compound & functional & lowest principal value of ρ$_{e}$-ph at 300 K from the r2SCAN functional [μΩ·cm] & resistivity anisotropy ρ$_{max}$/ρ$_{min}$ (r2SCAN) & r2SCAN electron-phonon resistivity at 77 K in the Ziman approximation [μΩ·cm] & temperature coefficient of resistivity (TCR) due to electron-phonon scattering at 300 K, calculated with r2SCAN [% per K] & Drude mean free time of electrons at 300 K from the r2SCAN functional [fs] & r2SCAN plasma frequency [eV] \\
\hline
breithauptite (nickel monoantimonide) & r2SCAN & 7.65 & 1.3 & 1.41 & 0.36 & 14.2 & 6.44 \\